DFT results

## orthorhombic Rb2ZnTiS4 [Fddd, #70]
r²SCAN+rVV10 results
hole effective mass along the a axis: 1.2 m_0
hole effective mass along the b axis: 1.5 m_0
hole effective mass along [001]: 44 m_0